{"compound": "gas-phase reaction CH3C(CH2)CCH → CH2C(CH2)CCH + H", "method": "a collision-limit estimate on ωB97M-V//PBE0-D3(BJ) with Lindemann falloff", "remark": "not checked against measurements", "common logarithm of an upper bound to k in s⁻¹ at 300 °C, N2 bath gas at 100 Pa": -17.6}
{"compound": "aqueous oxidation of the Ge-Si bond of Ge(SiH3)(OH)2-SiH3 (a cluster model of SiGe) by peracetic acid with HF", "system": "3 further explicit waters, etchant at 1 mol/L, its parts already together, multistep oxidation", "method": "LC-ωPBE-D3(BJ)/SMD//B3LYP-D4", "remark": "this method missed its lab check; the change with temperature is unreliable; ωB97M-V's barriers for Ge and SiGe are far above those from measured etch rates", "log10 of the Eyring rate constant per bond (s⁻¹) at 80 °C and 1 M preassociated etchant": -1.7}
{"compound": "isolated neutral Br–I atom pair", "system": "lowest electronic state found, head-on collision, by centre-of-mass energy", "method": "scalar-relativistic MP2", "remark": "not checked against measurements", "r_min(E = 1 eV) [Å]": 1.982, "r_min(E = 3 eV) [Å]": 1.896, "r_min(E = 10 eV) [Å]": 1.725, "r_min(E = 30 eV) [Å]": 1.501, "r_min(E = 100 eV) [Å]": 1.206, "r_min(E = 300 eV) [Å]": 0.936}
{"compound": "pristine Cu(111) slab", "system": "band of the rock of CH3 bonded to C (mixed with the C-C stretch of CH3 bonded to C; one mode per cell) at the reacting site after the step EtSH → SEt* + H* (EtSH dissociates at a bond to H), 0.9 nm² cell", "method": "rev-vdW-DF2", "remark": "such values missed their lab check in r2SCAN+rVV10; the product may have lower forms", "harm. freq. [cm^-1]": 948}